{"formula": "Sr3YRhO6", "sg": "R-3c, no. 167", "case": "neutral O vacancy (V_O), O-rich chemical potentials", "xc": "r²SCAN", "defect formation energy [eV]": 4.70}
{"formula": "BaYMn2O5", "sg": "P4/mmm, no. 123", "case": "neutral O vacancy (V_O), Wyckoff position 4i (0, 0.5, 0.32), O-rich limit", "xc": "r2SCAN+U", "defect formation energy [eV]": 4.20}
{"formula": "Ba6Mg23", "sg": "Fm-3m", "case": "neutral Mg vacancy, site 32f at 0.12 0.12 0.12, Mg-rich", "xc": "r²SCAN", "defect formation energy [eV]": 0.97}
{"formula": "Ba2ScO4", "sg": "I4/mmm, no. 139", "case": "neutral O vacancy (V_O), Wyckoff position 4e at (0, 0, 0.16), O-rich limit", "xc": "r²SCAN", "defect formation energy [eV]": -0.04}
{"formula": "NbRuB", "sg": "Pmma, no. 51", "case": "neutral Nb vacancy (V_Nb), Wyckoff position 4i (0.04, 0, 0.78), Nb-rich limit", "xc": "r²SCAN", "defect formation energy [eV]": 3.07}
{"formula": "Cu2Al3", "sg": "P-3m1, no. 164", "case": "neutral Cu vacancy (V_Cu), Cu-rich chemical potentials", "xc": "r²SCAN", "defect formation energy [eV]": 0.74}
{"formula": "SrSi2O5", "sg": "Cmce", "case": "neutral Sr vacancy, Sr-rich", "xc": "r²SCAN", "defect formation energy [eV]": 9.26}
{"formula": "La3YO6", "sg": "Ia-3, no. 206", "case": "neutral O vacancy (V_O), O-rich chemical potentials", "xc": "r²SCAN", "defect formation energy [eV]": 6.54}
{"formula": "CrRh3", "sg": "Pm-3m, no. 221", "case": "neutral Cr vacancy (V_Cr), Cr-rich chemical potentials", "xc": "r²SCAN", "defect formation energy [eV]": 2.35}
{"formula": "HgCd2Se3", "sg": "Cc, no. 9", "case": "neutral Se vacancy (V_Se), 4a site (0.37, 0.42, 0.12), Se-rich conditions", "xc": "r2SCAN+rVV10", "defect formation energy [eV]": 2.02}
{"formula": "MgVO3", "sg": "Cmcm, no. 63", "case": "neutral vanadium vacancy (Vac_V), V-rich chemical potentials", "xc": "r2SCAN+U", "defect formation energy [eV]": 6.77}
{"formula": "HgCd7Te8", "sg": "F-43m", "case": "neutral Te vacancy, site 16e at 0.87 0.87 0.87, Te-rich", "xc": "r2SCAN+rVV10", "remark": "ends as Hg on Te's site beside a vacancy of Hg", "defect formation energy [eV]": 2.17}
{"formula": "CoGa2S4", "sg": "I-4", "case": "neutral Co vacancy, Co-rich", "xc": "r²SCAN", "defect formation energy [eV]": 3.25}
{"formula": "Al4SiO8", "sg": "C2/m, no. 12", "case": "neutral O vacancy (V_O), Wyckoff position 4i (0.44, 0, 0.07), O-rich limit", "xc": "r²SCAN", "defect formation energy [eV]": 6.61}
{"formula": "Gd5Ru2O12", "sg": "C2/m, no. 12", "case": "neutral O vacancy (V_O), Wyckoff position 4i (0.0, 0, 0.69), O-rich limit", "xc": "r²SCAN", "defect formation energy [eV]": 3.68}
{"formula": "antifluorite Rh2As", "case": "neutral As vacancy (V_As), As-rich chemical potentials", "xc": "r²SCAN", "defect formation energy [eV]": 5.10}